DFT results

When orthorhombic ZnHg₂CdTe₄ (Pmm2) (-1.2% uniaxial strain parallel to [001]) is calculated with r²SCAN, the a-axis lattice constant is 4.580 Å, the cell length b is 9.183 Å, the unit-cell parameter c is 6.371 Å, the density is 6.751 g/cm^3, the mean nearest-neighbor separation is 2.743 Å and the smallest first-neighbour distance of mercury is 2.831 Å.
When tetragonal Sn₂CaBaO₆ (P4/mmm) is calculated with MACE-MPA-0 (machine-learned potential), the G_Hill is 80.13 GPa, the Hill-averaged Young's modulus is 202.3 GPa, the elastic modulus C11 is 262.8 GPa, the elastic modulus C12 is 87.46 GPa, the elastic modulus C13 is 77.54 GPa and the elastic modulus C33 is 266.6 GPa.
We ran PW91 on MnNiAl2 (P4/mmm) and found that its N(E) within ~0.2 eV of EF is 0.453 states/eV per atom, its average Fermi velocity is 4.392 10⁵ m/s, its spin polarization near EF is -22.31 % and its max. atomic spin moment ms is 2.185 μB.
We ran MACE-MPA-0+D3(BJ) (machine-learned potential) on monoclinic Ga₅InSe₄S₂ (Cm) (ε_biax = +2.4% in the (100) plane) and found that its mean atomic volume is 25.0 Å³/atom.